Computed values

compound & system & functional & remark & result \\
\hline
TS of water-induced Si–O bond cleavage in Si(OSiH$_{3}$)F$_{2}$–OSiH$_{3}$, a SiO$_{2}$ cluster model, in aqueous solution & no further explicit waters, etchant at 1 mol/L, direct path with no adduct; at this point: Si-O forms, Si-O breaks and H transfer & ωB97M-V/SMD//B3LYP-D4 & - & Wiberg bond order (WBO) of the silicon–oxygen bond to the leaving group 0.41; intrinsic atomic orbital (IAO) charge on the Si center 2.01 e; net atomic charge of the leaving O from IAO population analysis -0.95 e; Si-O Wiberg bond order (forming bond) 0.56 \\
fifth transition state in the aqueous cleavage of the Si-O bond of SiF3-OAl(OH)3⁻ (a cluster model of a silicate of Al) by water (helped by H3PO4) & 3 further explicit waters, etchant at 1 mol/L, associative path; at this point: Si-O breaks & ωB97M-V/SMD//B3LYP-D4 & the vibrations don't confirm a saddle & Wiberg bond order (WBO) of the silicon–oxygen bond to the leaving group 0.03; intrinsic atomic orbital (IAO) charge on the Si center 2.00 e; net atomic charge of the leaving O from IAO population analysis -0.89 e \\
the second transition state in the aqueous cleavage of the Si-O bond of Si(CH2OH)(OH)2-OSiH3 (a cluster model of a low-k film or a silane's monolayer) by H3PO4 & 3 further explicit waters, etchant at 1 mol/L, associative path; at this point: H transfer & ωB97M-V/SMD//B3LYP-D4 & - & Wiberg bond order (WBO) of the silicon–oxygen bond to the leaving group 0.45; intrinsic atomic orbital (IAO) charge on the Si center 1.74 e; net atomic charge of the leaving O from IAO population analysis -0.94 e \\
intermediate in the aqueous cleavage of the Si-O bond of Si(OH)3-OC2H5 (a cluster model of deposited SiO2) by HF with H3O⁺ & 3 further explicit waters, etchant at 1 mol/L, its parts already together, associative path; at this point: adduct & ωB97M-V/SMD//B3LYP-D4 & - & Wiberg bond order (WBO) of the silicon–oxygen bond to the leaving group 0.38; intrinsic atomic orbital (IAO) charge on the Si center 1.93 e; net atomic charge of the leaving O from IAO population analysis -0.56 e; Wiberg bond index of the newly formed Si–F bond 0.53 \\
first intermediate in the aqueous cleavage of the Si-O bond of Si(OH)3-OC2H5 (a cluster model of deposited SiO2) by water & 3 further explicit waters, in pure water, associative path; at this point: adduct & ωB97M-V/SMD//B3LYP-D4 & - & Wiberg bond order (WBO) of the silicon–oxygen bond to the leaving group 0.65; intrinsic atomic orbital (IAO) charge on the Si center 1.89 e; net atomic charge of the leaving O from IAO population analysis -0.78 e \\
third transition state (TS3) in the mechanism by which H$_{3}$PO$_{4}$ breaks the Si–O bond of Si(OH)$_{3}$-OSi(OSiH$_{3}$)$_{3}$ (a cluster representing SiO$_{2}$) in water & 3 further explicit waters, etchant at 1 mol/L, associative path; at this point: Si-O breaks & ωB97M-V/SMD//B3LYP-D4 & - & Wiberg bond order (WBO) of the silicon–oxygen bond to the leaving group 0.15; intrinsic atomic orbital (IAO) charge on the Si center 1.91 e; net atomic charge of the leaving O from IAO population analysis -0.87 e \\
the second intermediate in the aqueous cleavage of the Si-O bond of Si(OSi(OH)3)2(OH)-OSi(OH)3 (a cluster model of SiO2) by H3PO4 & 3 further explicit waters, etchant at 1 mol/L, associative path; at this point: adduct & ωB97M-V/SMD//B3LYP-D4 & - & Wiberg bond order (WBO) of the silicon–oxygen bond to the leaving group 0.32; intrinsic atomic orbital (IAO) charge on the Si center 1.90 e; net atomic charge of the leaving O from IAO population analysis -0.85 e \\